First-principles data

## KGd(BH4)4 (P21/c)
r²SCAN results
ΔE$_f$: -0.35 eV atom⁻¹

## VMoPd4 (Pmmm)
r²SCAN results
magnetic moment per atom: 0.00 μB/atom

## Sr2Ni(SeO3)2Cl2 (P21/c)
r²SCAN+U results
mean atomic volume: 16.2 Å^3/atom

## ordered RbBr$_{0.8}$Cl$_{0.2}$ (I4/mmm, no. 139)
r²SCAN+rVV10 results
mean Rb Bader volume: 29.6 Å^3
mean Br Bader volume: 48.3 Å^3
mean Cl Bader volume: 42.7 Å^3

## BaAsN (C2/m, no. 12)
r²SCAN+rVV10 results
optical dielectric constant (real part, 633 nm): -0.20
imaginary part of the relative permittivity at 633 nm: 6.9

## Bi$_3$ZrNbO$_9$ (P2$_1$, no. 4)
r²SCAN shifted to the HSE06 gap results
n(0): 2.29
ε$_∞$: 5.26
refractive index at 589 nm: 2.37
long-wavelength Δn: 0.042
birefringence at 589 nm: 0.049
V$_d$: 24

## CaMgNi (Pnma, no. 62)
r²SCAN results
interband ε$_2$ at 3 eV: 7.4
interband ε$_2$ at 5 eV: 1.9

## Ba$_2$Mn(BO$_3$)$_2$ (C2/m, no. 12)
r²SCAN+U results
electron DOS effective mass: 1.0 m_e
effective density of states in the conduction band at 300 K: 2.7e+19 per cm³
energy separation to the next conduction band of the same spin: 0.04 eV
hole effective mass m$_h$*: 20 m_e
hole DOS mass m$_{dh}$: 13 m_e
effective DOS N$_v$ (T = 300 K): 1.2e+21 per cm³